First-principles data

crystal & system & functional & remark & adsorption energy for molecular (undissociated) adsorption, negative if favorable [eV] \\
\hline
OH-terminated amorphous Al₂O₃ (7.2 OH nm⁻²) & butanoic acid adsorbed, supercell area of 1.11 nm² & r2SCAN+rVV10 & not checked against measurements; one patch of a glass that a learned potential made; the slab has a lower form & -1.56 \\
OH- and NH-terminated β-Si₃N₄(0001) (6.0 OH/nm², 6.0 NH/nm²) & MoF6 adsorbed, supercell area of 1.50 nm² & rev-vdW-DF2//r2SCAN+rVV10 & not checked against measurements; includes a surface proton's move; the slab has a lower form & -0.41 \\
clean Mo(110) & trimethylindium adsorbed on a full inhibitor layer of aniline (bound by aniline → C6H6N* + ½ H2; 2.6 per nm²), less one molecule per cell,, supercell area of 1.54 nm² & optB88-vdW//r2SCAN+rVV10 & not checked against measurements & -1.95 \\
bare Ru(0001) & 1,3-dimethylimidazol-2-ylidene adsorbed, 1.01 nm² cell & RPBE//r2SCAN+rVV10 & not checked against measurements & -0.77 \\
SiOCH, modeled as methylated amorphous SiO₂ with 2.8 Si-CH₃ and 1.4 OH per nm² & tricarbonyl(2,3-dimethylbutadiene)ruthenium adsorbed on a full inhibitor layer of bis(dimethylamino)dimethylsilane (bound by SiMe2(NMe2)2 + H* → SiC4H12N* + C2H7N; 0.7 per nm²), supercell area of 1.45 nm² & HSE06-D3(BJ)//r2SCAN+rVV10 & not checked against measurements; one patch of a glass that a learned potential made; the slab may have a lower form & -0.67 \\
clean TiN(100) & HfCl4 adsorbed on a full inhibitor layer of ethanol (bound by EtOH → C2H5O* + ½ H2; 6.7 per nm²), less one molecule per cell,, supercell area of 1.78 nm² & rev-vdW-DF2//r2SCAN+rVV10 & not checked against measurements; it binds more strongly between the inhibitors & -0.45 \\
clean Pt(111) & MoCl5 adsorbed, supercell area of 1.07 nm² & optB88-vdW//r2SCAN+rVV10 & not checked against measurements; includes a change of the surface's moments; its electronic state is in doubt & -2.50 \\
bare Co(0001) & MoO2Cl2 adsorbed on a full inhibitor layer of butanethiol (bound by BuSH → C4H9S* + ½ H2; 6.1 per nm²), 1.47 nm² cell & rev-vdW-DF2//r2SCAN+rVV10 & not checked against measurements & -0.45 \\
bare W(110) & tricarbonyl(trimethylenemethane)ruthenium adsorbed on a full inhibitor layer of ethanol (bound by EtOH → C2H5O* + ½ H2; 6.7 per nm²), less one molecule per cell,, 1.48 nm² cell & r2SCAN+rVV10 & not checked against measurements; it binds more strongly between the inhibitors; the reference layer relaxed to a lower form & -0.42 \\
clean Cu(111) & (cyclopentadienyl)tris(dimethylamido)hafnium adsorbed on a full inhibitor layer of 1,2,4-triazole (bound by triazole → C2H2N3* + ½ H2; 5.4 per nm²), supercell area of 1.48 nm² & rev-vdW-DF2//r2SCAN+rVV10 & not checked against measurements & -1.19 \\
OH-terminated amorphous HfO₂ (6.7 OH nm⁻²) & HfCl4 adsorbed, supercell area of 1.19 nm² & optB88-vdW//r2SCAN+rVV10 & not checked against measurements; one patch of a glass that a learned potential made & -2.59 \\